First-principles data

Crystal & Case & Theory & Remark & VBM relative to the vacuum level above (at 0.10 of the way from Γ to K) [eV] & Layer-projected weight of the valence band maximum (VBM) on layer 1 from the bottom [%] & Layer-projected weight of the valence band maximum (VBM) on layer 2 from the bottom [%] & Layer-projected weight of the valence band maximum (VBM) on layer 3 from the bottom [%] & Layer-projected weight of the valence band maximum (VBM) on layer 4 from the bottom [%] & Γ-valley conduction band edge E_c relative to the vacuum level on the upper side [eV] \\
\hline
a 4-layer stack of GaS in AbbA BccB CaaC BccB stacking & sites lettered from the bottom, anions in capitals & rev-vdW-DF2 with spin-orbit coupling & not checked against measurements & -5.904 & 13 & 36 & 38 & 14 & -4.173 \\